Calculated properties

r2SCAN run on orthorhombic Pr2NiSn4 in Pnma finished: ratio of the second-largest to the largest principal plasma energy = 0.93, total solar absorptance of a smooth, flat surface = 43 %, T_vis (daylight, 10 nm thick film) = 23 %, plasmonic FOM (−Re ε/Im ε) at 633 nm = 0.00, power reflection coefficient at 633 nm = 54 %, difference in %R between polarizations (λ = 633 nm) = 3 points
r2SCAN run on monoclinic BeAl2Ta2O9 in Cc, (20-1) surface finished: surface formation energy = 1.23 J/m^2
HSE06 run on triclinic ScSeS in P-1 finished: calculated minimum direct band gap = 1.99 eV, calculated E_gap with SO coupling = 1.93 eV
r2SCAN run on rhombohedral Li2InAl in R-3m, (01-12) surface finished: surface formation energy = 0.61 J/m^2
HSE06 run on rhombohedral Mo8BS16Cl3 in R32 finished: calculated VBM–CBM gap = 1.68 eV
r2SCAN run on tetragonal HoCuAsO in P4/nmm finished: formation energy per atom = -1.94 eV per atom
r2SCAN run on LaBiO4 in Cmc21 finished: total magnetic moment per atom = 0.00 μB/atom
r²SCAN+U run on orthorhombic MgVO3 in Pnma finished: maximum magnetic moment on an individual atom = 0.78 μB, saturation magnetisation μ_0M_s = 0.00 T, energy of the lowest non-ferromagnetic order relative to the ferromagnetic state = -13 meV per magnetic atom